DFT results

Ni₂Pd₃CoFe₂ (space group Pmmm, No. 47), +3% biaxial strain in the (100) plane
functional: DFT (LDA)
magnetic moment per atom: 1.2 μB per atom

Pb₄NiRb₃ (space group Pmmn, No. 59)
functional: DFT-PBE
magnetic moment per atom: 0.0 μB per atom

Zn₂AuMn₃ (space group Cmmm, No. 65)
functional: RPBE
magnetic moment per atom: 1.7 μB per atom

NiPtCoFe₃ (space group P3m1, No. 156), -0.75% biaxial strain in the (0001) plane
functional: DFT-r2SCAN
magnetic moment per atom: 1.8 μB per atom

manganese sulfide (space group P6₃/mmc, No. 194), -2.4% uniaxial strain along [0001]
functional: DFT-PBE
magnetic moment per atom: 0.0 μB per atom

La3TiAl2O9 (space group Cmmm), +0.8% biaxial strain in the (001) plane
functional: WC
magnetic moment per atom: 0.1 μB per atom

Bi₄V₅Sb₅ (space group P4/n, No. 85)
functional: DFT-PBE
magnetic moment per atom: 0.0 μB per atom

Li3SbNi2O6 (space group C2/m), C2/m order with 56% unlike pairs
functional: DFT-PBE
magnetic moment per atom: 0.3 μB per atom

V₂AsPO₈ (space group I4̄, No. 82), on the lattice of Al2AsPO8
functional: DFT-PBEsol
magnetic moment per atom: 0.3 μB per atom

B20 MnSi (space group P213)
functional: DFT (LDA)
magnetic moment per atom: 0.4 μB per atom
experiment: saturation moment per atom = 0.2 μB (magnetization measurement)

CrS2 (space group P-3m1)
functional: SCAN
magnetic moment per atom: 0.7 μB per atom

ZnCo (space group P6̄m2, No. 187), +2.25% biaxial strain in the (0001) plane
functional: DFT-PBE
magnetic moment per atom: 0.7 μB per atom